Crystal & Symmetry & Case & expt. & Functional & Remark & Surface energy γ [J/m^2] \\
\hline
tetragonal RbTlO & P4/nmm, no. 129 & (100) face, film 7.6 angstroms in thickness & - & PBEsol & - & 0.1 \\
rhombohedral Cu2InAlO4 & R-3m, no. 166 & (11-20) face, film 7.7 angstroms in thickness & - & PBEsol & - & 0.9 \\
orthorhombic CoNiGe2 & Pmn21, no. 31 & (010) face, film 10.7 angstroms in thickness & - & r2SCAN & - & 2.4 \\
pyrite cobalt disulfide & - & (001) face, film 10.8 angstroms in thickness & - & MACE-MPA-0 (machine-learned potential) & - & 0.4 \\
hexagonal LaGa2 & P6/mmm, no. 191 & (10-11) face, film 5.7 angstroms in thickness & - & LDA & doubtful: it includes the strain energy of another functional's geometry & 1.1 \\
GeSiO4 & Cmmm & (010) surface, 12.3 Å film & - & PBE+D3(BJ) & doubtful: it includes the strain energy of another functional's geometry & 1.3 \\
orthorhombic AgPAsI & Pmm2, no. 25 & (110) face, film 5.5 angstroms in thickness & - & r2SCAN & doubtful: it includes the strain energy of another functional's geometry & -0.1 \\
Hf2VRh & P4/mmm & (110) surface, 9.1 Å film & - & PBE & doubtful: it includes the strain energy of another functional's geometry & 1.9 \\
eta-AuSn4 & Ccce & (110) surface, 11.6 Å film & - & SevenNet-l3i5 (machine-learned potential) & - & 0.2 \\
ThCr2Si2-type BaRh2As2 & I4/mmm, no. 139 & (101) face, film 11.5 angstroms in thickness & - & PET-OMAD-S (machine-learned potential) & - & 0.9 \\
CrSn2 & P6422 & (0001) surface, 5.0 Å film & - & SevenNet-0 (machine-learned potential) & - & 0.3 \\
rhombohedral ordered MgS0.8Se0.2 & R3m, no. 160 & (11-20) face, film 8.1 angstroms in thickness & - & r2SCAN & doubtful: it includes the strain energy of another functional's geometry & 0.6 \\
L12 Fe3Pt & - & (111) face, film 10.6 angstroms in thickness & - & PBE & doubtful: it includes the strain energy of another functional's geometry & 1.8 \\
monoclinic AlNO4 & P21, no. 4 & (100) face, film 7.8 angstroms in thickness & - & PBEsol & - & -0.7 \\
rock-salt NaBr & Fm-3m & (110) surface, 12.5 Å film & NaBr (Fm-3m): surface energy 0.178 J/m² ((001) face, extrapolated to 0 K, cleavage or contact angle) & r2SCAN & doubtful: it includes the strain energy of another functional's geometry & 0.3 \\
SrZrO3 & Pnma & (001) surface, 8.6 Å film & - & PBE & doubtful: it includes the strain energy of another functional's geometry & 1.2 \\
hexagonal lead sulfide & P63mc, no. 186 & (10-10) face, film 3.6 angstroms in thickness & - & PET-OMAD-S (machine-learned potential) & doubtful & 0.4 \\
orthorhombic ordered GaSe0.5S0.5 & Pmn21, no. 31 & (100) face, film 5.6 angstroms in thickness & - & PBEsol & - & 0.7 \\
monoclinic Ge5SSe2Te2 & Cm, no. 8 & (010) face, film 4.0 angstroms in thickness & - & revTPSS & doubtful: it includes the strain energy of another functional's geometry & 0.2 \\
monoclinic PdNiSi2 & P21/m, no. 11 & (001) face, film 11.8 angstroms in thickness & - & r2SCAN & - & 1.8 \\
orthorhombic CoNiGeSi & Pmc21, no. 26 & (010) face, film 11.6 angstroms in thickness & - & PBEsol & - & 2.4 \\
hexagonal KHgSb & P63/mmc, no. 194 & (11-20) face, film 7.2 angstroms in thickness & - & PBEsol & - & 0.4 \\
fcc copper & - & (001) face, film 7.1 angstroms in thickness & Cu (fcc, Fm-3m): mean surface energy 1.7 J/m² & PBE+D3(BJ) & - & 2.3 \\
cubic aluminum antimonide & F-43m, no. 216 & (110) face, film 8.7 angstroms in thickness & - & SCAN & doubtful: it includes the strain energy of another functional's geometry & 0.7 \\